Calculated properties

At the LAK on r²SCAN geometries level, an O atom (bonded to 4 In at 2.12 to 2.45 Å) in low-density amorphous structure of InGaZnO4 at 5.53 grams per cubic centimetre (defect-free, quenched sample 6) (remark: such values missed their lab check; a learned potential made the glass) shows a quadrupole coupling C_Q of ¹⁷O of 3.12 MHz.